an O vacancy near the interface of amorphous SiO2 on amorphous InGaZnO4 (model 2), 1.2 Å into the amorphous InGaZnO4 from interface 1, total charge 0, reaction: the O vacancy + H2 → 2 H on its cations / r²SCAN (remark: one path at one site in one model; the products have a lower arrangement; only H's modes are counted, with one too many at the saddle; not checked against measurements) / ZPE correction to the forward barrier (H) -0.060 eV / zero-point correction to the forward migration or reaction barrier for ²H -0.043 eV / zero-point energy correction to the reverse barrier for hydrogen -0.067 eV / zero-point vibrational energy correction to the reverse activation barrier, deuterium isotope -0.047 eV / ZPE correction to ΔE_rxn with ordinary hydrogen (protium) 0.007 eV / difference in zero-point energy between products and reactants, with deuterium 0.005 eV